Computed values

lithium yttrium rhenium nitride (Li$_{2}$YReN$_{4}$) (space group C2) was studied in r2SCAN meta-GGA, where its energy separation between the two highest valence bands equals 0.05 eV.
Within r2SCAN+rVV10, ZnYCsTe$_{2}$Se (space group Cmcm) is found to have an energy separation between the two highest valence bands of 0.00 eV.
Within r2SCAN+rVV10, sodium thulium magnesium chloride (NaTmMgCl$_{6}$) (space group P$\bar{3}$1c) is found to have an energy separation between the two highest valence bands of 0.01 eV.
Within r2SCAN meta-GGA, barium gold oxide (Ba$_{5}$Au$_{2}$O$_{8}$) (space group I4/mmm) is found to have an energy separation between the two highest valence bands of 0.00 eV.